DFT results

| Crystal | Space group | System | Method | Remark | Result | measured |
|---|---|---|---|---|---|---|
| Cr2O | P-3m1 | - | SevenNet-l3i5 (machine-learned potential) | not the ground state | lowest optical phonon at the zone centre (negative if imaginary) -142.6 cm⁻¹ | - |
| CrNa3H6 | R-3 | - | DFT (PBEsol) | without LO-TO splitting | highest zone-center phonon frequency 1670 cm⁻¹ | - |
| rhombohedral elemental bismuth | R-3m | under biaxial strain of -1.6% in the (11-20) plane | HSE06 hybrid DFT | - | lowest optical phonon at the zone centre (negative if imaginary) 89.37 cm⁻¹ | - |
| Ir4N | Pm-3m | at the lattice parameters of Co4N | r2SCAN meta-GGA | doubtful; without LO-TO splitting | highest zone-center phonon frequency 624 cm⁻¹ | - |
| TlPS2Se2 | P1 | - | r2SCAN meta-GGA | - | volume 27.8 Å³ per atom | - |
| Co2TaTiSi2 | Amm2 | - | MACE-MPA-0 (machine-learned potential) | doubtful: it relaxed to a cell whose proportions differ from the given one's by over 8% | formation energy -0.42 eV per atom | - |
| Sc2InAlN4 | Cm | - | GW (G₀W₀@HSE06) | - | calculated smallest direct gap 2.949 eV | - |
| Cu2Be | I4/mmm | - | HSE06 hybrid DFT | - | formation energy -0.04 eV per atom | - |
| Ni2LaMgP2 | P-3m1 | under biaxial strain of -1.5% in the (11-20) plane | DFT-LDA | - | density of states within about 0.2 eV of the Fermi level 0.445 states/eV per atom; energy relative to the unstrained cell 5.377 meV/atom; mean in-plane stress, positive in tension -3.902 GPa | - |
| TiNbHf2N2 | Amm2 | - | r2SCAN meta-GGA | - | density of states within about 0.2 eV of the Fermi level 0.405 states/eV per atom; Drude plasma energy (mean over directions) 3.785 eV; resistivity times mean free path, ρλ (mean over directions) 15.48 10⁻¹⁶ Ω m² | - |
| AlN | Fm-3m | +1.2% biaxial strain in the (001) plane | DFT (PBEsol) | - | lowest optical phonon at the zone centre (negative if imaginary) 415.5 cm⁻¹; mean lattice thermal conductivity at 300 K 65.00 W/(m K); lattice thermal conductivity across the c axis at 300 K 62.13 W/(m K); lattice thermal conductivity along the c axis at 300 K 70.74 W/(m K); mean lattice thermal conductivity at 300 K with a single isotope of each element 65.05 W/(m K) | unstrained AlN (2H, P63mc): thermal conductivity = 2.85 W/(cm K); unstrained AlN (phase not stated): thermal conductivity = 180 W/(m K) (ceramic, sintered with 8% Y2O3, yttrium aluminate second phase), thermal conductivity = 185 W/(m K) (ceramic, sintered with 5% YF3, yttrium aluminate second phase) |
| MoNb5 | Cmmm | -2.4% uniaxial strain parallel to [010] | HSE06 hybrid DFT | - | calculated band gap 0.00 eV | - |